Task: estimate the GGA-PBE result for CaCdF₄ (space group P4/mmm, #123) (-1.6% biaxial strain in the (100) plane).
Answer: electron effective mass 0.51 electron masses

Task: estimate the GGA-PBE result for HfTi₂SiO₈ (space group C2/m, #12) (+2% biaxial strain in the (001) plane, other dimensions held) (remark: doubtful).
Answer: electron effective mass 1.34 electron masses

Q: What does GGA-PBE give for Sr₂TiSnO₆ (space group I4/m, #87) (+3% uniaxial strain along [001])?
A: The electron effective mass is 0.55 electron masses.

Task: estimate the TPSS result for Ba3HfTi2O9 (space group Amm2).
Answer: electron effective mass 1.78 electron masses

Task: estimate the GGA-PBEsol result for InAl₃O₆ (space group Cm, #8) (on the lattice of InGa3O6).
Answer: electron effective mass 0.28 electron masses

Q: What does BLYP give for NaZnP (space group P63mc)?
A: The electron effective mass is 0.08 electron masses.

Task: estimate the DFT-LDA result for ScAl₃B₂N₆ (space group Cm, #8).
Answer: electron effective mass 1.99 electron masses

Task: estimate the GGA-PBEsol result for Hf₂Zr₂GeO₁₀ (space group R3̄m, #166).
Answer: electron effective mass 2.55 electron masses

Task: estimate the GGA-PBE result for Ca2ScTaO6 (space group Pmm2) (on the lattice of Pb2ScTaO6) (remark: doubtful).
Answer: electron effective mass 0.97 electron masses

Experimentally, SiO2 (amorphous) has an electron mass of 0.5 m_e (film, tunnelling effective mass, thermally grown thin oxide, Fowler-Nordheim tunnelling).
Task: estimate the GGA-PBE result for low cristobalite (SiO₂) (+2.4% uniaxial strain along [100], other dimensions held).
Answer: electron effective mass 0.82 electron masses

Task: estimate the r²SCAN result for CdZnSSe (space group Pmm2) (+2.4% uniaxial strain along [010]).
Answer: electron effective mass 0.14 electron masses

Q: What does r²SCAN+D3(BJ)-ATM give for Hf₂ZrTiO₈ (space group R3m, #160) (at 8 GPa)?
A: The electron effective mass is 2.53 electron masses.

Task: estimate the rev-vdW-DF2 result for SnGeO₂ (space group P4/nmm, #129).
Answer: electron effective mass 0.29 electron masses

Task: estimate the revPBE result for PbZnSSe (space group Pmm2, #25).
Answer: electron effective mass 0.34 electron masses

Q: What does r²SCAN+D3(BJ) give for Ag₂CO₃ (space group C2/c, #15)?
A: The electron effective mass is 0.90 electron masses.

Q: What does rev-vdW-DF2 give for W2SSe3 (space group C2/m) (+1.5% shear strain between [010] and [100]) (remark: doubtful)?
A: The electron effective mass is 0.50 electron masses.

Task: estimate the DFT-LDA result for Li₄NCl (space group R3̄m, #166).
Answer: electron effective mass 0.42 electron masses

Task: estimate the revPBE result for CsLiSO (space group P3m1).
Answer: electron effective mass 0.68 electron masses

Q: What does GGA-PBE give for K₂SeOF₄ (space group Cmcm, #63)?
A: The electron effective mass is 2.46 electron masses.

Task: estimate the GGA-PBE result for pyrite FeS₂.
Answer: electron effective mass 0.34 electron masses

Q: What does SCAN give for AlBP₂ (space group P3m1, #156) (-1% biaxial strain in the (0001) plane)?
A: The electron effective mass is 0.41 electron masses.

Q: What does r²SCAN give for ScAlN2 (space group Cm) (-1% biaxial strain in the (010) plane)?
A: The electron effective mass is 1.19 electron masses.

Q: What does GGA-PBEsol give for TaIrO₄ (space group P2₁/c, #14) (at 10 GPa) (remark: doubtful: the gap is so narrow that the bands may be inverted)?
A: The electron effective mass is 0.99 electron masses.

Task: estimate the GGA-PBEsol result for GeSi₅C₆ (space group P3m1, #156) (+1.5% uniaxial strain along [11-20]).
Answer: electron effective mass 0.42 electron masses

Q: What does GGA-PBE give for Pb2ZrHfO6 (space group I4mm)?
A: The electron effective mass is 0.33 electron masses.

Q: What does DFT-LDA give for TiSi₃C₄ (space group P3m1, #156)?
A: The electron effective mass is 0.42 electron masses.

Q: What does GGA-PBEsol give for LaLuAl2O6 (space group I-42m)?
A: The electron effective mass is 0.72 electron masses.

Q: What does PBE+D3(BJ) give for In₈Te₂Se₃S₃ (space group Pm, #6) (+1.5% biaxial strain in the (001) plane, other dimensions held) (remark: doubtful: the gap is so narrow that the bands may be inverted)?
A: The electron effective mass is 0.07 electron masses.

Q: What does GGA-PBE give for ScInN₂ (space group P4/mmm, #123)?
A: The electron effective mass is 0.09 electron masses.

Task: estimate the GGA-PBEsol result for In3AlO6 (space group R3) (+0.75% uniaxial strain along [1-100]).
Answer: electron effective mass 0.20 electron masses

Task: estimate the GGA-PBEsol result for GeSi3O8 (space group Pmmm) (-1.5% uniaxial strain along [001], other dimensions held).
Answer: electron effective mass 0.44 electron masses

Task: estimate the GGA-PBEsol result for K2RbBiCl6 (space group Fm-3m) (at 1.5 GPa).
Answer: electron effective mass 0.59 electron masses